Crystal	System	Functional	Remark	¹⁷⁷Hf A-tensor eigenvalue of smallest magnitude [MHz]	¹⁷⁷Hf principal hyperfine coupling constant (middle by magnitude) [MHz]	Largest-magnitude principal value of the ¹⁷⁷Hf hyperfine tensor [MHz]
monoclinic HfO2	substitutional Y impurity at the Hf site, charge 0, spin 1/2, about C1 symmetry, nucleus: Hf with 7 O at 2.05 to 2.25 Å, 3.52 Å from the atom with the most spin	HSE06 hybrid DFT	a lower, rearranged state exists; the isotropic part lacks core polarization	-2.27	-2.36	-2.46